Calculations on an O atom (neighbours Ga at 1.86 Å (which has 4 O), In at 2.10 Å (3 O), In at 2.19 Å (6 O); 2.96 Å from the defect) at an O vacancy holding one H (charge 0; as H on metal; the missing O was bonded to 2 In and 1 Zn; nearest metals Zn at 1.7 Å, In at 2.3 Å, In at 2.4 Å, Ga at 3.2 Å and Ga at 3.7 Å) in underdense amorphous InGaZnO₄ of density 4.75 g/cm³ with LAK on r2SCAN geometries (remark: not checked against measurements; a learned potential made the glass; this form is never the stable one in HSE06) yield an isotropic ¹⁷O hyperfine coupling of -80.0 MHz, a principal ¹⁷O hyperfine value (smallest in size) of -70.8 MHz, a principal ¹⁷O hyperfine value (middle in size) of -71.2 MHz and a principal ¹⁷O hyperfine value (largest in size) of -98.1 MHz.